At the sX-LDA level, the RbSb (001) surface in No. 19 (slab thickness = 12.7 Å) shows an ionization energy of 2.47 eV. At the HISS level, a neutral vacancy on the tellurium sublattice in a sheet of ZrTeS4 (36-atom simulation cell) shows an ionization energy of 6.87 eV. At the HSE06 level, the Cs2IrOCl5 (001) surface in No. 63 (slab thickness = 12.9 Å) shows an ionization energy of 7.22 eV. According to LDA, the Fr2AsOF5 (100) surface in No. 107 (slab thickness = 12.7 Å) has an ionization energy of 6.01 eV. At the r²SCAN+SOC level, the baddeleyite-type HfO2 (100) surface (slab thickness = 10.0 Å) shows an ionization energy of 7.54 eV. At the PBEsol+SOC level, the beta-U2N3 (0001) surface (slab thickness = 5.7 Å) shows an ionization energy of 4.02 eV. At the PBEsol level, the ZrTaN3 (001) surface in No. 62 (slab thickness = 12.0 Å) shows an ionization energy of 5.05 eV. At the HSE06 level, the Sr2LuNbO6 (010) surface in No. 14 (slab thickness = 8.7 Å) shows an ionization energy of 6.48 eV.